| Formula | Space group | Theory | Electronic density of states at the Fermi level N(EF) [per eV per atom] |
|---|---|---|---|
| Zr3AsP2 | P63/mmc | r2SCAN | 0.48 |
| orthorhombic SrCaPt2Sn4 | #38 | r2SCAN | 0.29 |
| Ba2Pd6InB | R-3m | r2SCAN | 0.41 |
| tetragonal YCu2Si2 | #129 | r2SCAN | 0.32 |
| tetragonal Sc3AuGa2 | #123 | r2SCAN | 0.57 |
| tetragonal Hf3Rh2C2 | #139 | r2SCAN | 0.19 |
| monoclinic Zr2NiSi2 | #12 | r2SCAN | 0.63 |
| rhombohedral Mn4Rh8Ga3Ge | #166 | r2SCAN | 0.24 |
| trigonal ScHfNi2Sn2 | #156 | r2SCAN | 0.65 |
| monoclinic FeCrTe4 | #10 | r2SCAN+rVV10 | 0.40 |
| monoclinic CsTcBr6 | #12 | r2SCAN+rVV10 | 0.54 |
| tetragonal Y2TiRuSi2 | #115 | r2SCAN | 0.51 |
| tetragonal Ti4MoGe3 | #140 | r2SCAN | 0.50 |
| orthorhombic BiMgO3 | #62 | r2SCAN | 0.24 |
| orthorhombic La2Pd3Al2 | #63 | r2SCAN | 0.52 |
| ZrZnGe2 | P4/nmm | r2SCAN | 0.14 |